DFT results

baddeleyite-type HfO2, aluminum on the hafnium site adjacent to tungsten on the hafnium site, charge -1, spin 1, about C1 symmetry, nucleus: W with 7 O at 2.04 to 2.20 Å, part of the defect and with the most spin; PBEsol on HSE06 geometries (remark: transition-metal guests' couplings missed their lab check; the orbital term is left out, and may be large; the isotropic part lacks core polarization); axial ¹⁸³W hyperfine coupling b (A∥ = a + 2b) -9.35 MHz